Simulation summary

* HCHO* on N/Ti-terminated TiN(100): rev-vdW-DF2 (remark: this method missed its lab check) adsorption energy (negative if bound) -1.28 eV, formation energy (against CH4(g), H2O(g) and H2(g)) 1.06 eV